DFT results

Crystal	Method	Remark	Result
gaseous LaCl	ωB97M(2)//PBE0-D3(BJ)	a ground state's spin is unsure	S–T gap (positive when the singlet is lower) 13.0 kJ/mol
gaseous TaEt3	ωB97M(2)//PBE0-D3(BJ)	a ground state's spin is unsure	S–T gap (positive when the singlet is lower) 12.7 kJ/mol
gaseous [Mo(OMe)5]2	r2SCAN-D4//PBE0-D3(BJ)	a ground state's spin is unsure	S–T gap (positive when the singlet is lower) 0.9 kJ/mol
gaseous Pd(C5Me5)2	ωB97M(2)//PBE0-D3(BJ)	a ground state's spin is unsure	S–T gap (positive when the singlet is lower) 27.7 kJ/mol
gaseous RuOF2	ωB97M(2)//PBE0-D3(BJ)	a ground state's spin is unsure	energy of the triplet relative to the singlet 30.7 kJ/mol